DFT results

unsupported 6-cation-layer HfO₂ (100) slab cleaved from the centrosymmetric orthorhombic Pbcn phase, hkl for a 4.9 × 5.7 × 5.2 Å cell, ε_biax = +3%, bare / r2SCAN+rVV10 (remark: not checked against measurements) / in-plane σ_bulk parallel to the 5.36 Å cell edge at the same strain (σ > 0 in tension): 6.61 GPa / σ_22 for bulk material strained to match the film (axis 2 in-plane and perpendicular to the 5.36 Å cell edge, tension positive): 4.85 GPa / magnitude of the in-plane shear stress along the 5.36 Å cell edge in the bulk crystal at the same strain: 0.00 GPa / surface stress component parallel to the 5.36 Å lattice vector (positive = tensile): -4.61 N/m / surface stress σ_s perpendicular to the 5.36 Å cell vector (negative if compressive): -1.83 N/m / absolute off-diagonal component of the surface stress tensor, with one axis along the 5.36 Å cell edge: 0.00 N/m